Calculated properties

When Lu₂Ru₃Si₅ (Ibam) is calculated with DFT-PBE, the lowest optical phonon frequency at Γ (imaginary shown as negative) is -65.12 cm⁻¹.